Simulation summary

DFT-PBEsol predicts that Na3Bi2SbTe6 (space group C2/m) (remark: doubtful: it relaxed to a cell whose proportions differ from the given one's by over 8%) has a formation energy of -0.50 eV/atom.

DFT-HSE06 predicts that Ti2TaAl3 (space group P-3m1) (remark: doubtful: it includes the strain energy of another functional's geometry) has a formation energy of -0.28 eV/atom.

DFT-HSE06 predicts that NbCu (space group P2/m) has a formation energy of 0.15 eV/atom.

r²SCAN-L gives TaS (tantalum monosulfide) (space group P-6m2) a formation energy of -0.72 eV/atom.

DFT-r2SCAN gives AgSn4 (space group Ccce) a formation energy of 0.15 eV/atom.

SevenNet-0 (machine-learned potential) gives Sc3GaInN5 (space group Imm2) a formation energy of -1.14 eV/atom.

rVV10 predicts that Ag2HgGeS3Te (space group Cm) (remark: doubtful: it includes the strain energy of another functional's geometry) has a formation energy of -0.20 eV/atom.

DFT (LDA) predicts that AuAl (space group Pnma) (remark: doubtful: it includes the strain energy of another functional's geometry) has a formation energy of -0.45 eV/atom. In experiments on AuAl (β), the formation enthalpy is -77.4 kJ/mol.

DFT-r2SCAN predicts that CaLaAg2As2 (space group P-3m1) has a formation energy of -0.89 eV/atom.

DFT-HSE06 predicts that Ni3Ag3Sn2 (space group P-6m2) has a formation energy of 0.08 eV/atom.

OFR2 predicts that Mg2InN (space group R-3m) has a formation energy of -0.55 eV/atom.

DFT-PBEsol predicts that LuAlWO6 (space group P312) has a formation energy of -2.86 eV/atom.

DFT-PBEsol predicts that SrCa2As2 (space group P-3m1) has a formation energy of -1.17 eV/atom.

DFT-r2SCAN gives SrLa2F8 (space group C2/m) a formation energy of -4.36 eV/atom.

WC predicts that Hf2TiNi (space group P4mm) (remark: doubtful: it includes the strain energy of another functional's geometry) has a formation energy of -0.21 eV/atom.

r²SCAN-L gives MgScPtAu (space group F-43m) a formation energy of -0.88 eV/atom.